Simulation summary

According to DFT (PBE), Co7Si4 (space group P-6m2) has a magnetic moment of 0.20 μB per atom.